gaseous PhCN⁻, doublet, anion of: benzonitrile by ωB97X-D3(BJ) → length of the C–N bond 1.173 Å, r_min(C–C bond) 1.378 Å, largest bonded C–C distance 1.450 Å, length of the C–H bond 1.095 Å
gaseous H2NCH2CH2NH2⁺, doublet, cation of: ethylenediamine by ωB97X-D3(BJ) → length of the C–N bond 1.347 Å, length of the N–H bond 1.009 Å, length of the C–H bond 1.086 Å, r(C-C) 1.914 Å
gaseous Hdmap⁺, doublet, cation of: 1-dimethylamino-2-propanol by ωB97X-D3(BJ) → length of the C–N bond 1.443 Å